1. zinc-blende gallium mononitride (F-43m), +0.8% uniaxial strain along [001]: DFT-PBE energy difference ΔE with respect to the unstrained lattice 0.375 meV per atom, uniaxial stress (tension positive) 1.341 GPa
2. AlCaLaO4 (I4mm), +3% biaxial strain in the (110) plane, other dimensions held: DFT-PBE energy difference ΔE with respect to the unstrained lattice 22.29 meV per atom, ⟨σ_∥⟩ (tension positive) 9.236 GPa
3. ordered Cs0.5Rb0.5Cl (P-3m1), +2% biaxial strain in the (0001) plane: WC calculated E_g (direct) 4.977 eV
4. TaSbCl (P3m1), at 6 GPa: PBE+D3(BJ) relative volume variation -8.375 %